{"formula": "InGaAsSb", "sg": "No. 25", "case": "(100) facet, t_film = 6.6 Å", "xc": "LDA", "electron affinity (EA) [eV]": 4.65}
{"formula": "AlTaO₄", "sg": "No. 13", "case": "(001) facet, t_film = 4.9 Å", "xc": "LDA", "electron affinity (EA) [eV]": 4.41}
{"formula": "orthorhombic MgSiN₂", "sg": "No. 33", "case": "(100) facet, t_film = 5.3 Å", "xc": "PBEsol+D3", "electron affinity (EA) [eV]": 2.25}
{"formula": "3R-MoSSe", "sg": "R3m", "case": "sheet, 3 layers", "xc": "LDA", "remark": "doubtful", "electron affinity (EA) [eV]": 5.52}
{"formula": "Ga₂O₃", "sg": "No. 148", "case": "(112̄0) facet, t_film = 7.6 Å", "xc": "PBE", "electron affinity (EA) [eV]": 5.66, "experiment": "Ga2O3 (C2/m): electron affinity = 4 eV (approximate)"}
{"formula": "Ta₂O₅", "sg": "No. 65", "case": "(010) facet, t_film = 19.7 Å", "xc": "r2SCAN", "electron affinity (EA) [eV]": 4.48, "experiment": "Ta2O5 (phase not stated): electron affinity = 3.3 eV"}
{"formula": "tetragonal BiOI", "sg": "No. 129", "case": "sheet, 2 layers thick", "xc": "HSEsol", "electron affinity (EA) [eV]": 4.77}
{"formula": "ScInN₂", "sg": "No. 12", "case": "(010) facet, t_film = 8.0 Å", "xc": "HSEsol", "electron affinity (EA) [eV]": 4.11}
{"formula": "Na₄H₃F", "sg": "No. 123", "case": "(110) facet, t_film = 12.0 Å", "xc": "PBE", "electron affinity (EA) [eV]": 0.85}
{"formula": "GeSnO4", "sg": "Cmmm", "case": "(010) surface, 9.8 Å film", "xc": "PBE", "electron affinity (EA) [eV]": 6.15}
{"formula": "beta-Ag2Te", "sg": "P21/c", "case": "(010) surface, 4.4 Å film", "xc": "PBEsol", "electron affinity (EA) [eV]": 3.99}
{"formula": "SnSiO4", "sg": "Cmmm", "case": "(010) surface, 13.0 Å film", "xc": "PBE", "electron affinity (EA) [eV]": 5.85}
{"formula": "Cd₂PI", "sg": "No. 156", "case": "(112̄0) facet, t_film = 8.7 Å", "xc": "PBEsol", "electron affinity (EA) [eV]": 3.94}
{"formula": "Hf2ZrTiS8", "sg": "P2/m", "case": "sheet, 3 layers", "xc": "PBE+D3(BJ)", "electron affinity (EA) [eV]": 5.62}
{"formula": "Hf₃S₄Se₂", "sg": "No. 8", "case": "sheet, 2 layers thick", "xc": "r2SCAN", "remark": "doubtful", "electron affinity (EA) [eV]": 5.07}
{"formula": "GaAlAs2", "sg": "Cm", "case": "(010) surface, 6.0 Å film", "xc": "r2SCAN", "electron affinity (EA) [eV]": 4.41}